Computed values

wurtzite GaN in P63mc, Fe on Ga's site next to Sn on Ga's site, charge 0, spin 2, about Cs symmetry, nucleus: Ga with 4 N at 1.91 to 1.96 Å, 3.13 Å from the atom with the most spin, mean of 2 alike by r2SCAN on HSE06 geometries (remark: the isotropic part lacks core polarization; in a test radical the isotropic part was over 25% off the all-electron value) => isotropic ⁶⁹Ga hyperfine coupling a 12.2 MHz, axial ⁶⁹Ga hyperfine coupling b (A∥ = a + 2b) 0.75 MHz